Calculated properties

Q: What does r2SCAN0 give for NaScBi₂O₆ (space group R3, rhombohedral) (remark: doubtful)?
A: The calculated largest Eg near the Fermi energy is 3.019 eV.

Q: What does HSE06 give for InBiO₄ (space group P2/c, monoclinic)?
A: The a-axis lattice constant is 4.913 angstrom, the unit-cell parameter b is 5.881 angstrom and the cell parameter along the c axis is 5.372 angstrom.

Task: estimate the PBEsol result for α-uranium trioxide(101̄0) (space group P3̄m1, trigonal) (16.3 Å film).
Answer: ionisation energy 7.35 eV

Q: What does HSE06 give for Mg₆S₅Se (space group R3, rhombohedral)?
A: The calculated band gap is 4.29 eV.

Q: What does HSE06 give for Sn₂HgBi₂(100) (space group P1̄, triclinic) (8.8 Å film) (remark: doubtful)?
A: The N(E) within ~0.2 eV of EF is 0.361 states/eV per atom.

Q: What does r2SCAN give for an In_Ge center in MgLu₂Ge₂ (space group P4/mbm, tetragonal) (1 in 12)?
A: The a-axis lattice constant is 7.143 angstrom, the cell parameter along the c axis is 4.163 angstrom, the avg. dopant–NN distance (9 neighbors) is 2.945 angstrom and the relative change in volume per atom is 1.776 %.

Task: estimate the LDA result for a (101) film of RhAuIn₄ (about 7 Å thick ({111} on the underlying cubic axes), with Al for the outermost In) (remark: doubtful).
Answer: N(E) within ~0.2 eV of EF 0.598 states/eV per atom

Q: What does SevenNet-l3i5 (machine-learned potential) give for the (100) surface of MoB (space group I41/amd) (6.2 Å film)?
A: The specific surface energy is 2.96 J/m².

Q: What does PBEsol give for TaNbSn (space group I4mm, tetragonal)?
A: The N(E) within ~0.2 eV of EF is 0.482 states/eV per atom, the Fermi velocity averaged over the Fermi surface is 4.592 10⁵ m/s, the arithmetic mean of the Voigt and Reuss shear moduli is 88.44 GPa, the aggregate Young's modulus Y (VRH) is 226.5 GPa, the second-order elastic constant C11 is 257.0 GPa and the second-order elastic constant C12 is 139.2 GPa.

Q: What does HSE06 give for pašavaite (Pd₃Pb₂Te₂)?
A: The N(E) within ~0.4 eV of EF is 0.245 states/eV per atom.

Q: What does MACE-MPA-0 (machine-learned potential) give for Fe₂PtNi₆ (space group C2/m, monoclinic)?
A: The ΔEf is -0.10 eV/atom.

Q: What does HSE06 give for the (001) surface of V3Mo (space group Cmcm) (8.6 Å film)?
A: The calculated band gap is 0.00 eV.

Task: estimate the HSE06 result for FeAs₄(110) (space group C2/m, monoclinic) (10.5 Å film).
Answer: ionisation energy 5.09 eV

Task: estimate the r2SCAN+D3(BJ) result for Li₃LaAs₂ (space group P3̄m1, trigonal).
Answer: mean atomic volume 18.8 A^3/atom

Task: estimate the PBEsol result for ScPdP (space group P6̄2m, hexagonal).
Answer: ΔEf -1.32 eV/atom

Task: estimate the r2SCAN+SOC result for Ag₂Cu₃(101) (space group P4/mmm, tetragonal) (8.3 Å film).
Answer: calculated band gap 0.00 eV